According to DFT-PBEsol, Mg2 O4 Sn1 Zn1 (I4mm) (2 GPa) has an electron effective mass m* of 0.31 m_e.
According to DFT-PBEsol, Ge3Si3N8 (C2) (+1.5% biaxial strain in the (001) plane) has an electron effective mass m* of 0.35 m_e.
According to DFT-PBEsol, delafossite CuAlO2 (R-3m) (+0.8% biaxial strain in the (0001) plane) has an electron effective mass m* of 0.68 m_e.
According to DFT-r2SCAN, hexagonal YAlO3 (P63/mmc) (-2.4% uniaxial strain along [1-100]) has an electron effective mass m* of 0.42 m_e.
According to DFT-PBE, Lu1 O7 Si2 Y1 (C2) has an electron effective mass m* of 0.49 m_e.
At the DFT-PBEsol level, As1 K2 O6 Ta1 (Fm3̄m) shows an electron effective mass m* of 0.35 m_e.
At the DFT-PBE level, Al1 Na1 Te2 (I4/mcm) (+3% [100] uniaxial strain) shows an electron effective mass m* of 0.30 m_e.
At the DFT-PBE level, SnSi2C3 (I-4m2) shows an electron effective mass m* of 0.30 m_e.
According to PBE+D3(BJ), Sb2 Se3 (Pnma) (-0.75% [010] uniaxial strain) (remark: doubtful: the k-points may have missed a band edge, or a crossing of bands) has an electron effective mass m* of 0.22 m_e. Experiment gives unstrained Sb2 Se3 (Pnma) an electron mass of 2.2 m_e.
According to DFT-PBEsol, Al2 In1 O6 Sc1 (R3) (biaxially strained by -1% in the (101̄0) plane) has an electron effective mass m* of 0.41 m_e.
At the DFT-PBEsol level, ordered Cd₀.₂Mg₀.₈O (I4̄m2) (biaxially strained by +0.8% in the (001) plane) shows an electron effective mass m* of 0.34 m_e.
At the DFT (LDA) level, γ-GaSe (R3m) shows an electron effective mass m* of 0.10 m_e. When GaSe (phase not stated) is measured, the electron mass is 1.6 m_e (along c, indirect-gap conduction band minimum).
According to DFT-r2SCAN, Ca1 O6 Pb1 Ti2 (Pmm2) (remark: doubtful) has an electron effective mass m* of 1.04 m_e.
According to DFT-PBEsol, Ge1 S7 Sb2 Sc2 (P3̄m1) has an electron effective mass m* of 0.45 m_e.
At the DFT (LDA) level, Al2 La1 O6 Y1 (R32) shows an electron effective mass m* of 1.21 m_e.
According to PBE+D3(BJ), Al4PAs3 (Pm) has an electron effective mass m* of 0.30 m_e.
According to DFT (LDA), CsCl-type KI has an electron effective mass m* of 0.27 m_e. In experiments on KI (phase not stated), the electron mass is 0.536 m_e (polaron mass, at 5 K or lower, cyclotron resonance).
At the revPBE level, ordered In₁.₅Al₀.₅O₃ (R3) shows an electron effective mass m* of 0.20 m_e.
At the PBE+rVV10L level, S4 Sn1 Ti1 (P3m1) (0.5 GPa) shows an electron effective mass m* of 0.72 m_e.
According to DFT-PBE, Bi2 Fe1 O6 Sc1 (R3) ((0001) plane strained biaxially by +2%, remaining dimensions unchanged) (remark: doubtful) has an electron effective mass m* of 3.58 m_e.
According to PBE+D3(BJ), LuNbP2I2 (Pm) (+4.5% biaxial strain in the (100) plane) (remark: doubtful) has an electron effective mass m* of 1.10 m_e.
According to DFT (LDA), Sc2InAlO6 (R3) has an electron effective mass m* of 0.51 m_e.
According to DFT (LDA), ScAlO3 (R32) (+2% uniaxial strain along [0001]) has an electron effective mass m* of 1.74 m_e.
According to DFT-PBE, Ag2CuClBr2 (P3m1) (remark: doubtful: the gap is so narrow that the bands may be inverted) has an electron effective mass m* of 0.21 m_e.